{"formula": "interstitial O near the interface of amorphous Al2O3 on amorphous InGaZn4O7", "case": "6.4 Å into the amorphous InGaZn4O7 from interface 2, bonded to 3 In at charge 0, bonded to 3 In at charge -2", "xc": "hybrid DFT (HSE06)", "remark": "one site in one model; the glass itself may hold the carrier; includes a wider rearrangement of the stack; the defect moves or rebonds away from this site; not converged with the cell's size; its depth differs with its charge; this method missed its lab check", "thermodynamic charge-state transition energy (0/-2) measured from the valence band top of amorphous InGaZn4O7 [eV]": 1.89, "E_CBM(a-InGaZn4O7) − ε(0/-2) [eV]": 0.58, "thermodynamic charge-state transition energy (0/-2) measured from the valence band top of amorphous Al2O3 [eV]": 2.06, "E_CBM(a-Al2O3) − ε(0/-2) [eV]": 3.38}